GGA-PBEsol run on anatase-type SnO2, under biaxial strain of +2.4% in the (001) plane finished: lowest optical phonon at the zone centre (negative if imaginary) = 137.8 cm⁻¹, mean electronic relative permittivity = 4.289, long-wavelength refractive index (mean over directions) = 2.071; vs lab value: unstrained SnO2 (rutile, P42/mnm): electronic permittivity = 3.9, refractive index = 2 (approximate)
SevenNet-l3i5 (machine-learned potential) run on ordered Na0.5Li0.5Ta0.5Nb0.5O3 (R3) finished: lowest optical phonon at the zone centre (negative if imaginary) = 116.8 cm⁻¹
PET-OMat-S (machine-learned potential) run on WTaIr2Co4 (Amm2) finished: lowest optical phonon at the zone centre (negative if imaginary) = 90.75 cm⁻¹
RPBE run on RbPb2PBr2 (P-6m2) finished: lowest optical phonon at the zone centre (negative if imaginary) = 29.09 cm⁻¹